At the RPBE//r2SCAN+rVV10 level, the reaction BCl3(g) + H* → BCl2* + HCl(g) (exchange with a surface group; the two bonds swap partners) at a surface Ge atom on H-covered Ge(110) (1.36 nm² cell) (remark: not checked against measurements) shows an E$_{ads}$ before reaction (negative = bound) of 0.15 eV, an E$_{rxn}$ (separated products vs. separated reactants) of 1.03 eV, a ΔE$_{rxn}$ from the separated reactants to the adsorbed products, prior to desorption of 1.06 eV and an energy cost of desorbing the gaseous product from the surface of -0.03 eV.
According to HSE06-D3(BJ)//r2SCAN+rVV10 with a ωB97M-V cluster correction, the etch step (*NH)SiF3 + H2O(g) → *NH2 + SiF3(OH)(g) (H2O breaking the last Si-N back bond) on (101) surface of α-cristobalite SiO$_{2}$ with a single-silanol density of 4.9 nm⁻² (1.63 nm² cell) (remark: not checked against measurements) has an adsorption energy E$_{ads}$ before reaction (negative = exothermic) of -0.78 eV, an energy of reaction for infinitely separated reactants and products of -0.09 eV and a ΔE (separated reactants → adsorbed products) of -1.04 eV.
At the HSE06-D3(BJ)//r2SCAN+rVV10 level, the etch step F2(g) → F (on a further Si) + F (on its neighbour Si and a further Si), with the surface's Si-Si parted (the first reaction of F2 near the Si-Si back bond of (*Si)2SiF2; once the site has reacted with 1 F2) on Si(111), with one F on each top Si atom (1.15 nm² cell) (remark: not checked against measurements; an adsorbed atom starts beneath the surface) shows an E$_{ads}$ before reaction (negative = bound) of -0.04 eV and a reaction energy relative to the separated reactants of -5.33 eV.
According to r2SCAN+rVV10, the etch step *Ga + *OH + HF(g) → *Ga-F + H2O(g) (HF turning OH into H2O) on GaN(10$\bar{1}$0) with all top-layer Ga and N atoms singly terminated by OH and H, respectively (0.99 nm² cell) (remark: not checked against measurements) has an adsorption energy E$_{ads}$ before reaction (negative = exothermic) of -0.87 eV, an energy of reaction for infinitely separated reactants and products of -0.25 eV, a reaction energy from separated reactants to separated products at the most favorable site found of -0.25 eV, a ΔE (separated reactants → adsorbed products) of -0.87 eV and an energy required to desorb the volatile reaction product of 0.62 eV.
According to ωB97M-V//r2SCAN+rVV10, the ligand transfer F* + BCl3 → Cl* + BFCl2, which hands Cl to a top Hf atom (originally bonded to 5 F and 3 O; already with 1 Cl in place of as many F) on m-HfO$_{2}$($\bar{1}$11) fluorinated to 18.3 F per nm² (1.31 nm² cell) (remark: not checked against measurements; the starting surface has a lower form; the surface is metastable, as it has a lower form) has an E$_{ads}$ before reaction (negative = bound) of -0.47 eV.
According to rev-vdW-DF2//r2SCAN+rVV10, the reaction O-SnMe3* + H2O → O-SnMe2(OH)* + CH4 (co-reactant's ligand exchange; following O-H* + SnMe4 → O-SnMe3* + CH4; the grafted Sn is bonded to one O of the surface) on amorphous InGaZnO$_{4}$ surface bearing 6.9 OH groups per nm² (1.16 nm² cell) (remark: not checked against measurements; one patch of a glass that a learned potential made) has an E$_{ads}$ before reaction (negative = bound) of -0.65 eV, an E$_{rxn}$ (separated products vs. separated reactants) of -0.90 eV, a ΔE$_{rxn}$ from the separated reactants to the adsorbed products, prior to desorption of -1.00 eV and an energy cost of desorbing the gaseous product from the surface of 0.10 eV.
At the HSE06-D3(BJ)//r2SCAN+rVV10 level, the etch step (*N)2(*NH)HfF + H2O(g) → (*N)2HfF(OH)···*NH2 (H2O adding across the Hf-N back bond (to *NH); Hf in place of the reacting Si atom; the site also has a dative bond to *NH) on β-Si3N4(0001) with 6.0 NH2 and 6.0 NH per nm² (1.50 nm² cell) (remark: not checked against measurements) shows an adsorption energy E$_{ads}$ before reaction (negative = exothermic) of -0.67 eV and a product energy relative to the separated reactants of -0.94 eV.
At the ωB97M-V//r2SCAN+rVV10 level, the etch step *AlCl2 + Cl2(g) → *AlCl2-Cl + Cl (on 1 Al and 1 N) (Cl2 splitting its Cl-Cl bond; once the site has reacted with 2 Cl2) on AlN (10$\bar{1}$0) surface, no adsorbates (0.93 nm² cell) (remark: not checked against measurements) shows an E$_{ads}$ before reaction (negative = bound) of -0.61 eV.
According to ωB97M-V//r2SCAN+rVV10, the etch step (*Ge)2(*GeH)SiH + HCl(g) → (*Ge)2SiHCl + *GeH2 (HCl breaking the Si-Ge dimer bond) on Si$_{0.5}$Ge$_{0.5}$(100)-(2×1) with one H per dimer atom (at a site where one Si atom starts bonded to H at 1.49, Ge at 2.38, Ge at 2.39, Ge at 2.44 Å, 1.22 nm² cell) (remark: not checked against measurements; one random arrangement of the alloy) has an E$_{ads}$ before reaction (negative = bound) of -0.16 eV and a reaction energy relative to the separated reactants of -0.92 eV.
At the RPBE//r2SCAN+rVV10 level, the reaction AsH3(g) + H* → AsH2* + H2(g) (exchange with a surface group; the molecule's H atom bonds to the surface group's H atom, and the rest of the molecule stays on the surface) at a surface P atom on InP(001)-2×2:H (one H on each dimer, 1.39 nm² cell) (remark: not checked against measurements) shows an E$_{ads}$ before reaction (negative = bound) of 0.14 eV, an E$_{rxn}$ (separated products vs. separated reactants) of 0.53 eV, a ΔE$_{rxn}$ from the separated reactants to the adsorbed products, prior to desorption of 0.58 eV and an energy cost of desorbing the gaseous product from the surface of -0.05 eV.
According to rev-vdW-DF2//r2SCAN+rVV10, the etch step *MgF + HF(g) → *MgF-F + H (on 1 O) (HF splitting its H-F bond; once the site has reacted with 1 HF) on bare (100)-oriented MgO substrate (1.41 nm² cell) (remark: not checked against measurements) has an adsorption energy E$_{ads}$ before reaction (negative = exothermic) of -1.16 eV.
According to r2SCAN+rVV10, the ligand transfer F* + GeCl4 → Cl* + GeFCl3, which hands Cl to a top Al atom (originally bonded to 5 F) on α-AlF3(01-12) at its fivefold site (1.92 nm² cell) (remark: not checked against measurements) has an E$_{ads}$ before reaction (negative = bound) of -0.73 eV and a ΔE$_{rxn}$ (separated reactants → adsorbed products, before desorption) of -0.37 eV.